First-principles data

r2SCAN+rVV10 run on lone bismuth atom on a free-standing one-layer 1T-PtSe2 membrane with one missing Se atom in the top face, at its adsorption site for approach from above (remark: this method missed its lab check) finished: height above the sheet's mid-plane = 1.66 Å